DFT results

Crystal  Space group  Case  Method  Remark  Result
a-Al2O3 (7.2 OH/nm²)  -  reaction [C4H10O3P]* + Mo(PhEt)2 → [C4H10O3P]Mo(PhEt)* + PhEt (Mo(PhEt)2 = bis(ethylbenzene)molybdenum) at a full inhibitor layer of butylphosphonic acid (bound by BuPO3H2 + OH* → PC4H10O3* + H2O; 5.4 per nm²), less one molecule per cell,, 1.11 nm² cell, gas at 10 Pa  transition-state theory on rev-vdW-DF2//r2SCAN+rVV10  not checked against measurements; crowded by its periodic images; from a constrained structure, not a true saddle; one patch of a glass that a learned potential made; the products lie above the transition state; the reference layer relaxed to a lower form; the separated products may be too high; the slab has a lower form; with estimated vibrations  log10 of the net rate per site in s⁻¹ at 150 °C, ignoring competing reactions -25.4; log10 of the net rate per site in s⁻¹ at 250 °C, ignoring competing reactions -20.7; log10 of the net rate per site in s⁻¹ at 350 °C, ignoring competing reactions -17.6
B1-phase AlN with Lu occupying 50% of cation sites  -  stress-free, one quasi-random Al24Lu24N48 cell  r2SCAN+rVV10  -  effective number of nearest neighbors of Al 5.1; average bond distance of Al to its bonded neighbors 2.074 angstrom; effective number of nearest neighbors of Lu 5.8; average bond distance of Lu to its bonded neighbors 2.288 angstrom; effective number of nearest neighbors of N 5.1; average bond distance of N to its bonded neighbors 2.160 angstrom
a 5-layer stack of WSe2 in AbA BcB CaC AcA BaB stacking  -  sites lettered from the bottom, anions in capitals  HSE06 on r2SCAN+rVV10 geometries  not checked against measurements  E_VBM(Γ) − E_vac (top side) -5.211 eV; layer 1 contribution to the VBM (layers counted from the bottom) 3 %; layer 2 contribution to the VBM (layers counted from the bottom) 19 %; layer 3 contribution to the VBM (layers counted from the bottom) 40 %; layer 4 contribution to the VBM (layers counted from the bottom) 32 %; layer 5 contribution to the VBM (layers counted from the bottom) 6 %
anatase TiO2 co-doped with 2 Sc and 2 Sb on Ti sites per 8 formula units  -  lowest arrangement found, stress-free, space group P2221, the ideal anatase cell's axes a ≤ b, single domain at 0 K and fixed strain  LDA  the same calculation in r2SCAN+rVV10 missed its lab check  smallest principal component of the static permittivity tensor 17.0; intermediate principal static dielectric constant 18.5; maximum static dielectric eigenvalue ε_max 19.5
reaction Ni(CH2CHCH2)Cp(g) + 23 Al(CH3)2Cl(g) → NiAl3(s) + 17/2 AlCp(g) + 23/2 Al(CH3)Cl2(g) + 71/2 H2(g)  -  -  ωB97M(2) with measured sublimation enthalpies and rev-vdW-DF2's formation energy of the solid  the same calculation in ωB97M-V missed its lab check  ΔH(298 K) of reaction 24.56 eV
gaseous CaS  -  name: calcium monosulfide  binary-encounter-Bethe (BEB) theory on Hartree-Fock orbitals with an ωB97M-V threshold  not checked against measurements  electron-impact TICS at 8 eV 1.54 Å²; electron-impact TICS at 10 eV 4.27 Å²; electron-impact TICS at 12 eV 6.45 Å²; electron-impact TICS at 15 eV 8.78 Å²; electron-impact TICS at 20 eV 11.0 Å²; electron-impact TICS at 30 eV 12.8 Å²
dissociation of adsorbed Al(CH3CH(CH2)CH3) into adsorbed Al and adsorbed CH3CH(CH2)CH3 on Al/Ni-terminated NiAl(110)  -  -  rev-vdW-DF2  the saddle has no imaginary mode on a rigid slab  aluminum-carbon distance in the activated complex (bond being broken) 3.27 angstrom; net Bader charge on the adsorbate in the activated complex 0.11 e; ΔZPE‡ (forward) -0.07 eV
diamond cubic silicon  Fd-3m  Zn_Si-Fe_i pair, net spin 4 μB at charge 0 and 3 μB at charge -1  HISS  such values missed their lab check  vertical transition energy for radiative electron capture, initial charge state 0 0.37 eV; vertical photoionisation energy for electron release from charge state -1 0.58 eV; classical (Franck-Condon) emission energy for radiative hole capture at charge -1 0.84 eV; vertical photoionization energy for hole emission from charge state 0 1.05 eV
pseudomorphic Rh film on the bare TiC(100) surface  -  2 monolayers  r2SCAN+rVV10  -  work function 4.60 eV; closest film–substrate contact to C, first film layer 1.99 angstrom; Bader charge q per atom, first atomic layer -0.10 e; layer-resolved Hirshfeld spin moment per atom of the top layer, absolute value 1.49 Bohr magnetons; d-band center of the top layer relative to the Fermi level -1.79 eV
[Zn(NH3)2(OH)(H2O)2]+ in water  -  trigonal bipyramidal, singlet  B3LYP-D4/C-PCM with no outer waters  -  Zn–N(NH3) distance 2.069 angstrom; Zn–OH bond length 1.925 angstrom; shortest Zn–O(aqua) bond length 2.285 angstrom; length of the longest zinc–water bond 2.315 angstrom
pristine iridium (111) substrate  -  C atom (in CH3; bonded to 3 H, and to Ir of the surface) of the adsorbed product of the step InMe3 → InMe2* + Me*, coverage 0.98 per nm²  RPBE ΔSCF on r2SCAN+rVV10 geometries  its lab check passed, but had no case like this; the product may have lower forms  C 1s BE (vs. EF, one-point calibration to experiment) 282.91 eV
rhombohedral antimony telluride  R-3m  decohesion between adjacent (0001) planes, tetradymite structure, cut between atomic planes 2.98 Å apart, with Te outermost on both sides  r2SCAN+rVV10  -  unrelaxed separation energy at an opening displacement of 1.05 Å 0.103 J m-2; unrelaxed separation energy at an opening displacement of 1.4 Å 0.146 J m-2; unrelaxed separation energy at an opening displacement of 1.9 Å 0.197 J m-2; unrelaxed separation energy at an opening displacement of 2.6 Å 0.243 J m-2; unrelaxed separation energy at an opening displacement of 3.6 Å 0.278 J m-2; energy per unit area to pull the two halves far apart without relaxation 0.323 J m-2
Σ7 (21-30)[0001] symmetric tilt grain boundary in hcp Hf  -  -  r2SCAN + Landauer transport  this method missed its lab check  AR 3.13 fΩ m²; 1 − T̄ (T̄ = mean electron transmission probability) 61.8 %; Landauer conductance per unit area 0.1974 ×10¹⁵ S/m²
melt-quenched amorphous InGaZnO4 (quench rate 270 K/ps)  -  Ga atom (bonded to 4 O; 3.24 Å from the defect) at interstitial H (charge -1; as H on metal; nearest metals Ga at 1.7 Å, Zn at 1.8 Å, Zn at 2.6 Å, In at 3.0 Å and Ga at 3.1 Å)  HSE06 on r2SCAN geometries  such values missed their lab check; a learned potential made the glass; usually not the lowest form at this charge  ⁷¹Ga quadrupolar coupling constant C_Q 26.3 MHz
SnP  I4mm  r2SCAN structure  r2SCAN + spin-orbit coupling + Boltzmann transport with a constant relaxation time  the same calculation in r2SCAN missed its lab check on Hall coefficients for a constant mean free path; so anisotropic that a polycrystal's value can lie far from the mean  weak-field ordinary Hall coefficient at 295 K with the magnetic field along the a axis -3.30 ×10⁻¹⁰ m³/C; initial slope dρ_H/dB of the ordinary Hall resistivity at 295 K for B ∥ c (negative if electron-like) -2.22 ×10⁻¹⁰ m³/C; orientationally averaged weak-field ordinary Hall coefficient at 295 K -2.94 ×10⁻¹⁰ m³/C
amorphous In-Ga-Zn-O (In:Ga:Zn = 1:3:6)  -  Ga atom (with a share of the trapped electrons; neighbours O at 1.84, 1.87 and 1.93 Å; nearest metal Ga at 2.37 Å; 5.21 Å from the defect) at an O vacancy holding one H (charge -1; as H on metal; the missing O was bonded to 1 Ga and 3 Zn; nearest metals Ga at 1.8 Å, Zn at 1.9 Å, Zn at 2.2 Å, Zn at 2.6 Å and Zn at 3.3 Å)  r2SCAN ΔSCF  not checked against measurements; a learned potential made the glass; metals trap two of the electrons, and in HSE06 such forms are almost never as stable as charge +1; without the cell's charged background, about 0.2 eV higher per unit of positive charge  XPS chemical shift ΔEb of the Ga 2p level relative to its mean in the defect-free film -0.54 eV